First-principles data

When Si_N-doped cubic BN (F-43m) at 1.56% N-site occupancy (1.3×10^21 cm^-3) (neutral impurities periodically arranged on sites of 3m symmetry, cell dimensions from r2SCAN for the undoped crystal) is calculated with r2SCAN (remark: not checked against measurements; another form is close in energy, and other methods may prefer it), the mean normal strain (εxx + εyy + εzz)/3 on freeing the cell is 0.553 %, the linear lattice dilation per unit dopant density is 4.16 Å^3 and the calculated ΔEg from dopant-induced strain only is -0.022 eV.
When the etch step (*O)3SiF + HF(g) + NH3(g) → (*O)2SiF2 + *OH + NH3(g) (HF breaking the Si-O back bond, with NH3 as the proton's relay) on amorphous SiO2 with 1.4 free OH per nm² (at the Si that starts bonded to F at 1.58, O at 1.62, O at 1.64 and O at 1.66 Å, whose 1.66 Å bond breaks, 1.45 nm² cell) is calculated with RPBE//r²SCAN+rVV10 (remark: r2SCAN+rVV10 missed its lab check on barriers; a barrierless path may exist; a higher saddle may lie on the way; one patch of a glass that a learned potential made; one site of one small amorphous model; the saddle covers only a later part of the step; the saddle covers only part of the step; the surface is metastable, as it has a lower form), the reverse activation energy relative to the adsorbed products is 1.02 eV.
When an isolated Rh adatom at the A step of stepped Al(111) (square microfacet) is calculated with RPBE (remark: the adatom is metastable, as it's lower once it enters or rearranges the surface), the E_step − E_terrace (adatom at the lower step edge) is -1.030 eV.
When the complex formed by zirconium-site lanthanum and hydrogen at an interstitial site (La_Zr–H_i) in baddeleyite (zirconia) (charge +1, spin 1/2, about C1 symmetry, nucleus: La with 7 O at 2.29 to 2.45 Å and 1 H at 2.86 Å, part of the defect, 2.35 Å from the atom with the most spin) is calculated with r²SCAN on HSE06 geometries (remark: a lower, rearranged state exists; the isotropic part lacks core polarization), the isotropic HFCC for lanthanum-139 is 133 MHz and the lanthanum-139 axial hyperfine parameter b (with A∥ = a + 2b) is 43.6 MHz.
When the etch step (*N)2(*NH)Si(OH) + H2O(g) → (*N)2Si(OH)2···*NH2 (H2O adding across the Si-N back bond (to *NH), with a neighbouring group of the surface as the proton's relay) on amorphous Si3N4 with 4.3 NH2 and 4.3 NH per nm² (at the Si that starts bonded to O at 1.64, N at 1.71, N at 1.79 and N at 1.86 Å, 1.16 nm² cell) is calculated with HSE06-D3(BJ)//r²SCAN+rVV10 (remark: not checked against measurements; its edge-sharing tetrahedra may be unusually reactive; one patch of a glass that a learned potential made; one site of one small amorphous model; other bonds change too; the surface is metastable, as it has a lower form), the ΔE (separated reactants → product) is -2.36 eV.
We ran PBEsol on HSE06 geometries on the complex formed by hafnium-site titanium and interstitial oxygen (Ti_Hf–O_i) in baddeleyite-type hafnium oxide (charge -1, spin 1/2, about C1 symmetry, nucleus: O with 3 Hf at 2.04 to 2.15 Å, 2.53 Å from the atom with the most spin) (remark: this charge is never the stable one) and found that its isotropic part of the ¹⁷O hyperfine tensor is -5.98 MHz, its anisotropic ¹⁷O hyperfine coupling constant b (A∥ = a + 2b) is -7.28 MHz, its CQ(¹⁷O) is 0.63 MHz and its integrated spin magnetization in the atom's Voronoi volume is 0.044 electrons.
We ran LAK on r²SCAN geometries on arsenic-doped ZnSe (F-43m) with a dopant concentration of 6.9×10²⁰ atoms/cm³ (3.12% of the selenium replaced) (periodic charge-neutral doping, pristine r2SCAN lattice constants, SOC not included) (remark: not checked against measurements) and found that its doping-induced energy shift of the lowest VBM sublevel, minority spin is -0.336 eV, its minority-spin spectral weight of the lowest level of the split valence band edge is 24 %, its shift of the second-lowest minority-spin VBM-derived level upon doping is 0.226 eV and its 2nd-lowest Ev sublevel spectral weight (minority spin) is 75 %.
When an O atom (bonded to 2 Ga; 3.56 Å from the defect) at an O vacancy (charge 0; the missing O was bonded to 2 In and 1 Ga; nearest metals Ga at 1.5 Å, In at 1.8 Å, In at 2.3 Å, Ga at 3.4 Å and Ga at 3.4 Å) in amorphous In-Ga-O with In:Ga = 1:2 is calculated with LAK on r²SCAN geometries (remark: such values missed their lab check; a learned potential made the glass; the sign means little, as η is near 1), the C_Q(¹⁷O) is -4.84 MHz.
When AlAs (space group F-43m) doped with Cd to 1.4×10²¹ cm⁻³ (6.25% substitution of Al) (periodic charge-neutral doping, pristine r2SCAN lattice constants, SOC not included) is calculated with r2SCAN (remark: not checked against measurements), the unfolded spectral weight at the Fermi level is 62 %, the proportion of the band's wavefunction weight on Cd sites at E = EF is 7.9 % and the percentage contribution of the replaced atom to the undoped band at the Fermi level is 1.1 %.
When the complex formed by carbon at an interstitial site and nitrogen at an interstitial site (C_i–N_i) in silicon-I (total spin moment of 1 μB in the 0 charge state and 0 μB in the -1 charge state) is calculated with r2SCAN (remark: such energies were too low in their lab check), the photon energy of vertical emission on electron capture at charge 0, if radiative is 0.09 eV, the vertical absorption energy for exciting an electron from the defect at charge -1 to the conduction band is 0.23 eV, the photon energy of vertical emission on hole capture at charge -1, if radiative is 0.54 eV and the vertical absorption energy for exciting a valence band electron to the defect at charge 0 is 0.68 eV.
When the attack of HF2⁻, accompanied by NH4⁺, that cleaves the Ge–Si bond of Ge(OH)3-SiH3 (a molecular model of SiGe) in water (3 more waters included explicitly, 1 mol dm⁻³ etchant with its components already associated, proceeds associatively) is calculated with LC-ωPBE-D3(BJ)/SMD//B3LYP-D4 (remark: this method missed its lab check; ωB97M-V's barriers for Ge and SiGe are far above those from measured etch rates), the ΔG‡ at 25 °C (maximum rise in G from the reactants or any prior minimum) is 175.9 kJ mol⁻¹ and the log10 of the Eyring rate constant per bond (s⁻¹) at 25 °C and 1 M preassociated etchant is -18.0.
When Cu solute at the Σ9 (221)[1-10] STGB in fcc Ir (on Ir sites, solute coverage 4.51 atoms/nm²) is calculated with PBEsol+SOC + Landauer transport (remark: the same calculation in r2SCAN missed its lab check on pure metals' clean boundaries; may not be converged), the solute-induced increase in specific grain boundary resistance is 0.117 fΩ m², the specific resistance is 0.789 fΩ m², the electron reflection coefficient R (mean) is 59.6 % and the conductance per area from the Landauer formula is 0.7560 ×10¹⁵ S/m².
When the reaction CHNH2* → NH2* + CH* on Al/Cu-terminated θ-CuAl2(101) is calculated with rev-vdW-DF2 (remark: this method missed its lab check), the intrinsic activation energy of the surface step, from the adsorbed reactant is 1.07 eV.
We ran LDA on r²SCAN+rVV10 geometries on the 6-cation-layer rutile (P42/mnm) SnO2(110) slab in vacuum (2×1 cell, bare, 2 Al_Sn + 1 V_O per 43 Å² cell, dopants in the second cation layer) (remark: not checked against measurements) and found that its solution energy (taking up corundum and giving off rutile SnO2) is 1.230 eV per Al and its E_vac offset change vs. undoped film (dopant-side face − far face) is 0.06 eV.
When a Ti atom (in C6H15O3Ti; bonded to 3 O, and to 3 O of the surface) of the adsorbed product of the step O-Ti(OiPr)3* + H2O → O-Ti(OH)(OiPr)2* + iPrOH (earlier: Ti(OiPr)4 binds at O-H and loses OiPr as iPrOH) on non-crystalline Ta2O5 carrying 4.7 OH per nm² of surface (at a coverage of 0.79/nm²) is calculated with r²SCAN ΔSCF on r²SCAN+rVV10 geometries (remark: not checked against measurements; one small patch, and a learned potential made the glass; the surface is metastable, as it has a lower form; the product may have lower forms; less sure for a transition metal in a compound), the core-level Ti 2p3/2 binding-energy shift (relative to Ti bonded to 4 O in gaseous Ti(OiPr)4) is -0.08 eV, the initial-state part of the Ti 2p3/2 shift (relative to Ti bonded to 4 O in gaseous Ti(OiPr)4) is 0.97 eV and the final-state (screening) part of the Ti 2p3/2 shift (relative to Ti bonded to 4 O in gaseous Ti(OiPr)4) is -1.05 eV.
When wurtzite BeO with Zn on 16.7% of the cation sites (stress-free, one quasi-random Be40Zn8O48 cell, lowest unconstrained path found for polarization reversal in 48 formula units) is calculated with r²SCAN+rVV10, the V‡ per cation site is 15.37 Å^3, the c/a ratio in the transition-state geometry is 1.637 and the calculated band gap Eg (at the transition state) is 5.13 eV.